First-principles data

C11b WSi2, hydrogen in an interstitial position by DFT-r2SCAN → binding energy of one added H atom -1.75 eV, volume that one added H atom takes up 3.4 Å³, change of the cell's net moment with one H atom added 0.00 μB
hexagonal Y7Pt3 (space group P63mc) by DFT-r2SCAN → formation energy -0.9 eV/atom
Hg4Hf5N4 (space group P-6m2), (0001) surface by DFT-r2SCAN (remark: on (0001), next to Hg) → barrier to splitting gaseous H2 in r2SCAN 1.81 eV, energy of H2's fragments side by side in r2SCAN 1.35 eV, transition-state energy for splitting H2 in r2SCAN 1.81 eV
tetragonal Cs2InGaO4 (space group I-4) by DFT-HSE06 → computed band gap 4.0 eV